Computed values

compound  symmetry  theory  result
2H-LiTaS$_{2}$ (0001) surface  -  DFT (r2SCAN)  surface energy 0.67 J/m2
triclinic CoV$_{2}$O$_{6}$ (010) surface  -  r²SCAN+U  surface energy 0.51 J/m2
Ni$_{15}$Ti$_{4}$O$_{24}$  P-3m1, #164  DFT (r2SCAN)  shear modulus 78 GPa; Young's modulus 208 GPa
GaAsTe  Pnma, #62  hybrid DFT (HSE06)  calculated band gap 0.77 eV